As dopant in Ga32In4N36 by HSE06 with charge correction, and PBE+U band edges corrected to HSE06 → defect energy level relative to the valence band maximum 0.4557 eV, PL energy 2.03 eV
Sr in Al30Ga6N36 by VASP (PBE) → defect energy level relative to the valence band maximum 0.9574 eV, base-10 logarithm of the hole capture coefficient -9.11 cm³/s, DLTS peak position 505 K, Cn,rad 0.168 10⁻¹³ cm³/s